silicon dangling bond back-bonded to one oxygen and two germanium atoms near the interface of HfO2/SiO2 on Si0.75Ge0.25(001) biaxially strained to match silicon, 0.4 Å into the Si0.75Ge0.25 from interface 4, the lower (001) face of Si0.75Ge0.25 against SiO2, total charge 0, reaction: Si• + HF → Si-F + H by HISS (remark: one path at one site in one model; the released atom ends up bonded, not free; an end point may not be fully relaxed; more than one step, with one saddle converged; not checked against measurements) -> transition-state energy, ETS, with the bare neutral dangling bond and HF in the gas phase as the energy zero 0.96 eV